According to scalar-relativistic r2SCAN, the Si–Nb pair (neutral atoms, isolated) (lowest electronic state found, relative to the separate atoms) (remark: not checked against measurements) has an interaction energy (0.5 Å apart) of 1119.4 eV, an interaction energy (0.6 Å apart) of 629.5 eV, an interaction energy (0.7 Å apart) of 386.1 eV, an interaction energy (0.8 Å apart) of 250.7 eV, an interaction energy (0.9 Å apart) of 165.3 eV and an interaction energy (1 Å apart) of 107.2 eV.

At the r2SCAN + a Boltzmann size-effect model level, the Ni-In compound Ni₂In₃ (P3̄m1) (averaged over orientations, single crystal with fully diffuse surfaces) (remark: not checked against measurements; its bulk resistivity comes from a calculation that missed its lab check) shows a square-wire resistivity at 295 K (5 nm wide) of 38.0 μΩ cm, a square-wire resistivity at 295 K (10 nm wide) of 22.8 μΩ cm, a square-wire resistivity at 295 K (20 nm wide) of 15.0 μΩ cm and a square-wire resistivity at 295 K (50 nm wide) of 10.2 μΩ cm.

At the scalar-relativistic r2SCAN level, the Pd–Tl pair (neutral atoms, isolated) (lowest electronic state found) shows a highest occupied orbital energy (0.4 Å apart) of -5.27 eV, a highest occupied orbital energy (0.45 Å apart) of -4.87 eV, a highest occupied orbital energy (0.5 Å apart) of -5.69 eV, a highest occupied orbital energy (0.6 Å apart) of -3.00 eV, a highest occupied orbital energy (0.7 Å apart) of -2.49 eV and a highest occupied orbital energy (0.8 Å apart) of -3.42 eV.

According to r2SCAN meta-GGA, the 180° polarization domain wall on (101̄0) in wurtzite-structure ZnS (the zigzag inversion boundary IDB*) (remark: not checked against measurements) has a wall energy of 154.7 mJ/m², a barrier for the whole wall to move one step of 244.1 mJ/m² and a change in polarization across the wall of 127.2 μC/cm².